In2SnF4 (I4/mmm) by LDA => ΔE_f -2.07 eV per atom
trigonal V₅W₄ (P3̄m1, #164) by PET-MAD-S 1.6 (machine-learned potential) => ΔE_f -0.12 eV per atom
InGa2AlAs4 (I-42m) by BEEF-vdW => ΔE_f -0.34 eV per atom
rhombohedral ZnHgSi₂O₆ (R3, #146) by SevenNet-l3i5+D3(BJ) (machine-learned potential) => ΔE_f -1.76 eV per atom
tetragonal WRh₄ (I4/m, #87) by AM05 => ΔE_f -0.16 eV per atom
trigonal HfZrSe₂Te₂ (P3̄m1, #164) by r²SCAN+rVV10 (remark: doubtful: it includes the strain energy of another functional's geometry) => ΔE_f -1.27 eV per atom
BaSb2Bi (C2/m) by vdW-DF-cx (remark: doubtful: it includes the strain energy of another functional's geometry) => ΔE_f -0.48 eV per atom
rhombohedral K₂MgC₂O₆ (R3̄m, #166) by TPSS (remark: doubtful: it includes the strain energy of another functional's geometry) => ΔE_f -1.90 eV per atom
tetragonal Y₃Ru₂Cu (P4/mmm, #123) by r²SCAN+rVV10 => ΔE_f -0.33 eV per atom
tetragonal LaRu₂SiAs (I4mm, #107) by MS-PBEl => ΔE_f -0.86 eV per atom
tetragonal AuSbO₄ (I4̄, #82) by PBEsol (remark: doubtful: two programs disagree under PBEsol) => ΔE_f -0.60 eV per atom
orthorhombic SrPtO₃ (Cmcm, #63) by WC (remark: doubtful: it includes the strain energy of another functional's geometry) => ΔE_f -1.60 eV per atom